Calculations on the recoil ejection of GeF2 from the surface of HF/Ge(100) at a coverage of 6.3 HF per nm² (starting from the clean p(2×2) buckled-dimer surface) (GeF2 group with 2 Ge–Ge bonds to the solid and its Ge at 3.38 Å below the outermost atom, launched as a whole along the outward normal, 1.28 nm² surface cell, T = 0 K) with HSE06 on r²SCAN geometries (remark: the same calculation in r2SCAN missed its lab check on differences between elements' cohesive energies) yield a frozen-atom removal energy (to take neutral GeF2 far away with every atom frozen) of 2.67 eV.

With ωB97M-V//ωB97X-D3(BJ), we obtain for the gas-phase dissociation S(OH)(OtBu)⁻ (rearranged) → S(OH)⁻ + OtBu (remark: not checked against measurements) a dissociation energy at 0 K of 2.48 eV.

With ωB97M-V/SMD//B3LYP-D4, we obtain for the second transition state in the aqueous cleavage of the Si-N bond of Si(NH2)3-NH2 (a cluster model of silicon nitride) by water (4 further explicit waters, in pure water, associative path; at this point: Si-N breaks) a Si-N Wiberg bond order (bond to the leaving group) of 0.18, an intrinsic atomic orbital charge on the central Si of 1.76 e and an intrinsic atomic orbital charge on the leaving N of -0.82 e.

With DFT (r2SCAN), we obtain for the Ti_Mo-B_i pair in Mo in #229 (cell with 108 lattice sites, defect–defect distance 3.50 Å, 2 bridging host atoms, B 6-fold coordinated to Mo) a shortest B-Mo distance of 1.98 Å.

Calculations on a complex of a missing O atom and a Cl-for-O substitution (v_{O}–Cl_{O}) in theta-Al2O3 (at the lowest point of the migration energy curve) with hybrid DFT (HSE06) (remark: a rival form or path lies close; not checked against measurements) yield a relaxation volume (charge +1, Fermi level at the valence band top) of 6.6 Å³ and a relaxation volume (charge +1, Fermi level at the conduction band bottom) of 13.9 Å³.

Calculations on rutile TiO2 with 1 Ti replaced by In and 1 by V in a supercell of 16 formula units (most stable configuration found, cell and ions fully relaxed, Cm symmetry) with r²SCAN+rVV10 (remark: not checked against measurements) yield a largest displacement of O from its ideal site of 0.20 Å.

Calculations on the reaction O-H* + MoO2Cl2 → O-MoO2Cl* + HCl (first ligand exchange) on hydroxylated monoclinic HfO2 (-111) with terminal OH, bridging OH and H2O densities of 2.3, 2.3 and 2.3 nm⁻² respectively (lateral cell size 1.31 nm²) with HSE06-D3(BJ)//r²SCAN+rVV10 (remark: r2SCAN+rVV10 missed its lab check on barriers; other bonds change too; the saddle covers only part of the step) yield an activation barrier (from the adsorbed state) of 0.66 eV, a transition-state energy (relative to the separated reactants) of -1.60 eV, a reverse barrier (from an intermediate) of 0.89 eV and an overall barrier (largest rise from any state to a later one, desorption included) of 0.98 eV.

With HSE06 ΔSCF on r²SCAN+rVV10 geometries, we obtain for a C atom (bonded to H and 2 C; one of 3 alike) of intact adsorbed aniline on adsorbate-free hexagonal La2O3(0001) (adsorption density 0.83 nm⁻²) (remark: not checked against measurements; a little less sure, as it converged slowly) a core-level C 1s binding-energy shift (relative to C bonded to H and 2 C in gaseous aniline, a mean over 3 such atoms) of -0.28 eV.

Calculations on vacancy-mediated Au diffusion in MoN in #62 (Mo-site substitution plus Mo vacancy, b < c < a cell convention) with optB86b-vdW on r²SCAN geometries (remark: the same calculation in r2SCAN missed its lab check; the perfect host can distort, which makes this less sure; a structure wasn't relaxed in its final electronic state) yield an activation energy of diffusion at a fixed vacancy concentration of 2.31 eV.

With DFT (r2SCAN), we obtain for the N interstitial (N_{i}) in ordered Hf0.5Zr0.5O2 in #7 (total spin moment of 1 μB in the +2 charge state and 0 μB in the +1 charge state, with a metastable structure in the +1 charge state) (remark: from an extrapolated curve; such values missed their lab check) a relaxation energy (charge +2, from the geometry of charge +1) of 1.26 eV and a Huang Rhys factor (charge +2, from the geometry of charge +1) of 31.

Calculations on a complex of a missing Zn atom and a Sn-for-Ga substitution (v_{Zn}–Sn_{Ga}) in InGaZnO4 in #10 (no cation disorder, net spin moment per supercell 1 μB in charge state 0 and 0 μB in charge state -1) with DFT (r2SCAN) (remark: one charge is never the lowest (negative U); from an extrapolated curve; such barriers missed their lab check, and real ones can be far lower) yield a Marcus capture barrier (electron capture at charge 0) of 0.87 eV, a classical capture barrier from the configuration-coordinate curves (hole capture at charge -1) of 0.01 eV and a Marcus capture barrier (hole capture at charge -1) of 0.02 eV.

Calculations on a gain peak (mostly the bend of OH bonded to Si; the higher in wavenumber of 2 such) in the infrared difference spectrum (after less before, reacting groups only, field normal to the surface, 20 cm-1 line width) of the step O-H* + SiMe3(NC4H8) → O-SiMe2(NC4H8)* + CH4 on a-SiO2 (4.1 OH/nm²) (A_cell = 1.5 nm²) with r²SCAN+rVV10 (remark: such values missed their lab check in r2SCAN+rVV10; one small patch, and a learned potential made the glass; the product may have lower forms) yield a harmonic wavenumber of 1261 cm-1.

With r²SCAN+rVV10, we obtain for the reaction NH3 → NH2* + H* (dissociative adsorption) on clean (110) surface of GaAs (lateral cell area of 1.35 nm²) a H-As distance at the transition state (a bond that the reaction forms) of 1.69 Å, a N-Ga distance at the transition state (a bond that the reaction forms) of 1.89 Å, a H-N distance at the transition state (a bond that the reaction breaks) of 1.56 Å and a lower bound on the transition state's imaginary frequency of 829 cm-1.

Calculations on a loss peak (mostly the umbrella of CH3 bonded to two Rh) in the infrared difference spectrum (after less before, reacting groups only, field normal to the surface, 20 cm-1 line width) of the step Me* + H* → CH4 (earlier: CH4 dissociates at a bond to H) on bare Rh(111) (1.0 nm² cell) with r²SCAN+rVV10 (remark: such values missed their lab check in r2SCAN+rVV10; the product may have lower forms) yield a harmonic wavenumber of 1288 cm-1.

With HISS, we obtain for N_O + H near the interface of amorphous Al2O3 on amorphous InGa3Zn2O8 (d_int = 6.3 Å (in a-InGa3Zn2O8, from interface #1)) (remark: one site in one model; not checked against measurements) a binding energy (positive if bound) relative to a free H atom (charge +1 before and after) of 3.67 eV, a binding energy (positive if bound) relative to a free H atom (charge 0 before and after) of 4.52 eV and a binding energy (positive if bound) relative to a free H atom (Fermi level at the CBM of amorphous InGa3Zn2O8) of 3.21 eV.

Calculations on a surface O atom (bonded to H and Zn, and to Ga of the adsorbate; 0.6 Å above the adsorbate-free surface's top heavy atom) beside the adsorbed product of the step O-H* + Ga(NMe2)3 → O-Ga(NMe2)2* + HNMe2 on hydroxylated wurtzite ZnO(0001) surface with 5.6 OH per nm² in bridge sites (adsorption density 0.92 nm⁻²) with r²SCAN ΔSCF on r²SCAN+rVV10 geometries (remark: its lab check passed, but had no case like this; the slab has an unscreened polarization field; the product may have lower forms) yield a final-state (screening) part of the O 1s shift (relative to the substrate's own line) of 1.20 eV.

Calculations on randomly placed Cu atoms on W sites in W in Im-3m (12.0 per 100 lattice sites) with r²SCAN on PBEsol geometries yield a rough share of the projected density of states at the Fermi level (on W) of 91 % and a rough share of the projected density of states at the Fermi level (on Cu) of 9 %.

With hybrid DFT (HSE06), we obtain for a complex of the Cr interstitial and substitutional Au (Cr_{i}–Au_{Si}) in Si (charge -1, spin 2, about Cs symmetry, nucleus: Cr with 9 Si at 2.48 to 2.80 Å and 1 Au at 2.59 Å, part of the defect and with the most spin) (remark: sensitive to the k-mesh) a net spin on the atom (in its Voronoi cell) of 3.794 electrons, a net s spin on the atom (in its PAW sphere) of 0.043 electrons, a net p spin on the atom (in its PAW sphere) of 0.041 electrons and a net d spin on the atom (in its PAW sphere) of 3.539 electrons.

With LAK on r²SCAN geometries, we obtain for an In atom (bonded to 6 O; 3.39 Å from the defect) at interstitial H (charge +1; as a hydroxyl; nearest metals Ga at 2.3 Å, Ga at 2.5 Å, Ga at 2.5 Å, Ga at 2.7 Å and Ga at 3.2 Å) in amorphous InGaO_x (In/Ga = 1/5) (remark: such values missed their lab check, which had only other elements; a learned potential made the glass) a quadrupole coupling C_Q of ¹¹⁵In of 215 MHz.

Calculations on diffusion of the pair of substitutional P and a vacancy on Ti sites along the (113) twin boundary in C54 TiSi2 (with a the shortest axis and c the longest) with DFT (PBEsol) (remark: not checked against measurements; a lower path may exist) yield a migration barrier (along [1-10]) of 4.22 eV.

With r²SCAN+rVV10 + harmonic transition-state theory on rescaled r²SCAN geometries and vibrations, we obtain for migration of the I interstitial in Ti2N in #136 (direction of maximum diffusivity [001], in I2 at 1 bar, extrapolated from infinite dilution, compound phases not considered) (remark: not checked against measurements; the lowest interstitial has a host atom off its site, which may take a high barrier to reach; in the undisturbed crystal it would dissolve less, bind to vacancies more strongly and perhaps move faster; the small cell strains the interstitial, raising its energy; the small cell strains the saddle, raising its energy; one saddle of the network is mostly a move of host atoms, with an assumed prefactor; reaching this path from the most stable site may cost more) a log10 of the permeability in atoms/(m s) (100 °C) of -80.2, a log10 of the permeability in atoms/(m s) (400 °C) of -37.1 and a log10 of the permeability in atoms/(m s) (800 °C) of -17.1.

With r²SCAN-D4/SMD//B3LYP-D4, we obtain for HF-mediated Si–N bond scission in the SiCN model cluster SiF3-NHSi(CH3)3 in water (with 3 extra explicit water molecules and 1 M etchant, via an associative route) (remark: this method missed its lab check; the change with temperature is unreliable; ωB97M-V's Si-N barriers are far below those from measured etch rates) a log10 of the Eyring rate per bond in s⁻¹ (80 °C, 1 mol/L of etchant) of 3.6.

Calculations on the reaction HfI3* + F* + HI(g) → HfI4* + HF(g) at a top Hf atom (originally bonded to 6 F) on amorphous HfOF2 (A = 1.39 nm² per surface cell) with r²SCAN+rVV10 (remark: not checked against measurements; a state may be metastable; one site of one small amorphous model) yield a reaction energy of the ligand's uptake of 0.78 eV.

With RPBE//r²SCAN+rVV10, we obtain for the reaction 1/2 F2(g) → F(surface) on initially clean HfN(100) after adsorption of 9.8 F atoms per nm² (A = 0.81 nm² per surface cell) (remark: not checked against measurements; a rebuilt layer, which a real surface needn't reach; r2SCAN+rVV10's magnetism here may be an artefact) a mean reaction energy (from zero up to this coverage) of -4.69 eV and a mean reaction energy (from 7.4 per nm² up to this coverage) of -4.51 eV.

With CCSD(T)//ωB97X-D3(BJ), we obtain for the reaction ZrCl4(OH2)(g) → ZrCl3(OH2)(g) + Cl(g) (remark: not checked against measurements) a bond dissociation energy at 0 K of 4.76 eV.

Calculations on Ti on Si's site next to interstitial H in 4H-SiC in P63mc (4H polytype, charge 0, spin 1/2, on the quasi-cubic site of Si, about Cs symmetry, nucleus: Si with 4 C at 1.83 to 1.90 Å, 3.16 Å from the atom with the most spin, mean of 2 alike) with PBEsol on HSE06 geometries (remark: this charge is never the stable one) yield a net spin on the atom (in its Voronoi cell) of 0.005 electrons.

With r²SCAN with a full core hole, we obtain for an O atom (neighbours Ga at 1.85 Å (which has 4 O), Ga at 1.88 Å (4 O), Ga at 1.95 Å (4 O)) in amorphous InGaO_x (In/Ga = 1/1) (defect-free, melt-quenched sample 7, broadened by 1 eV, energy scale aligned to the experimental peak of ZnO) (remark: not checked against measurements; a learned potential made the glass) a peak cross-section of the O K-edge absorption (1st of 3 peaks) of 1.49 Mb, a peak cross-section of the O K-edge absorption (2nd of 3 peaks) of 0.79 Mb and a peak cross-section of the O K-edge absorption (3rd of 3 peaks) of 0.38 Mb.

Calculations on a complex of a missing B atom and a C-for-B substitution (v_{B}–C_{B}) in hexagonal BN (defect charge 0, Cs point symmetry, lattice constants taken from experiment) with DFT (PBEsol) yield a bond length C-N (the shortest at the defect) of 1.311 Å.

With r²SCAN with HSE06 band edges, we obtain for Mo on Al's site in rhombohedral LaAlO3 in R-3c a zero phonon line (hole capture at charge +1) of 2.85 eV, a relaxation energy (hole capture at charge +1) of 0.94 eV, a mean phonon energy (hole capture at charge +1) of 82 meV, a lower bound on the Huang Rhys factor (hole capture at charge +1) of 11.5, a classical barrier to nonradiative capture (hole capture at charge +1) of 0.96 eV and an emission width at 300 K (hole capture at charge +1) of 0.68 eV.

With TASK on r²SCAN+rVV10 geometries, we obtain for 2H-MoTe2 (P63/mmc) with Ti on 4.17% of the Mo sites (5.4×10²⁰ cm⁻³) (bulk layered crystal, periodic array of neutral dopants, at the undoped r2SCAN+rVV10 lattice, site symmetry mm2, no spin-orbit coupling) (remark: not checked against measurements; another form is close in energy, and other methods may prefer it) a shift on doping of the fourth-lowest level into which the conduction band edge splits (majority spin) of 0.071 eV and a spectral weight of the fourth-lowest level into which the conduction band edge splits (majority spin) of 11 %.

With r²SCAN+rVV10, we obtain for the (010) surface of α-MoO3 with 7.0 HCl per nm² adsorbed on the clean surface (A = 1.29 nm² per surface cell) (remark: a rebuilt layer, which a real surface needn't reach; from a provisional projection; the slab may be too thin) a mean ICOHP of the intact back bonds to O before the modification (surface Mo bonded to 1 Cl of the added atoms) of -5.62 eV and a mean ICOHP of the intact back bonds to O after the modification (surface Mo bonded to 1 Cl of the added atoms) of -6.56 eV.

Calculations on vacancy-mediated Mo diffusion in IrO2 in #136 (substitutional on the Ir site, paired with V_Ir) with optB86b-vdW on r²SCAN geometries (remark: not checked against measurements; a lower path may be missing; activation energies built on it missed their lab check) yield a migration barrier (in all three dimensions) of 5.23 eV and a top of the highest hop in which the guest moves (above the lowest guest-vacancy pair) of 4.77 eV.